{"compound": "Au2 Pb1 Sn3 Sr3", "space_group": "#8", "method": "MACE-MPA-0 (machine-learned potential)", "remark": "doubtful: this method may have relaxed the cell to another structure than the given one", "Hill shear modulus [GPa]": 13.73, "isotropic Young's modulus in the Voigt–Reuss–Hill (VRH) scheme [GPa]": 36.42, "ω_max(Γ) of the simulation cell [cm⁻¹]": 134.9, "ΔH_mix relative to Sr3Au2Sn4 (C2/m) and Sr3Au2Pb4 (C2/m) [meV per atom]": -0.417}